Calculated properties

DFT (PBEsol) predicts that F on the O site (site 1 of 3) in Ge1 O8 Si3 (Cmmm, #65) (sublattice concentration 1/16) has a lattice constant a of 5.955 Å, a lattice constant b of 6.178 Å, a lattice constant c of 5.567 Å, a mean distance from the doped site to its 3 nearest neighbours of 1.999 Å and a change in volume per atom of 3.598 %.
DFT (r2SCAN) predicts that C2 Mo1 Si1 (P3m1, #156) has a lattice constant a of 3.111 Å and a lattice constant c of 5.544 Å.
DFT (PBE) predicts that the (100) surface of CoNiSi4 (C2/m) (18.5 Å film) has a density of states within about 0.2 eV of the Fermi level of 0.198 states/eV per atom.
DFT-LDA predicts that neutral interstitial O in tantalum molybdenum nitride (TaMoN₂) (Pmm2, #25) (32-atom supercell) has a density of states within about 0.4 eV of the Fermi level of 0.392 states/eV per atom.
HSE06@PBE predicts that the (112̄0) surface of Cd2 S1 Se1 (P3m1, #156) (film thickness 6.4 Å) has an ionization energy of 6.56 eV.
rigid-ion Morse (force field) predicts that the (001) surface of magnesium zinc oxide (Mg₄ZnO₅) (Immm, #71) (film thickness 15.1 Å) has a surface energy of 2.04 J/m2.
DFT (PBEsol) gives the (100) surface of rubidium thallium oxide (RbTlO) (P4/nmm, #129) (film thickness 12.7 Å) an ionization energy of 3.50 eV.
DFT (PBEsol) gives the (001) surface of barium copper oxide (Ba₂CuO₃) (Immm, #71) (film thickness 19.4 Å) a work function of 1.55 eV.
SevenNet-0 (machine-learned potential) predicts that the (001) surface of alpha-zirconium monosilicide (film thickness 7.9 Å) has a surface energy of 2.13 J/m2.
DFT (r2SCAN) predicts that the Hf-Sc-W-Mo compound HfScW₂Mo₂ (Imm2, #44) has a volume of 18.1 Å³/atom.
rigid-ion Morse (force field) predicts that the (001) surface of HT-clinoenstatite magnesium metasilicate (film thickness 7.4 Å) has a surface energy of 1.62 J/m2.
DFT (PBEsol) predicts that the (010) surface of iridium platinum silicide (IrPtSi₂) (P2₁/m, #11) (film thickness 3.5 Å) has a density of states within about 0.2 eV of the Fermi level of 0.503 states/eV per atom.
DFT (PBEsol) gives a (001)-oriented slab of aluminum tantalate (AlTaO₄) (roughly 10 Å in thickness, outermost O sites occupied by Se) an ionization energy of 6.05 eV.
DFT (r2SCAN) predicts that Bi on the Si site (site 1 of 3) in Ge1 Si4 Sn3 (P2, #3) (6.25% Bi doping) (remark: doubtful) has a density of states within about 0.4 eV of the Fermi level of 0.126 states/eV per atom.
DFT (PBEsol) predicts that InGaSb2 (P3m1) has a volume of 31.6 Å³/atom.
DFT (PBE) predicts that a neutral Cu-on-B antisite (next to 1 Cu, 4 Ir and 2 Pd) in Ir2PdCuB2 (Cc) (24-atom cell, from the pure elements) has a formation energy of 3.39 eV.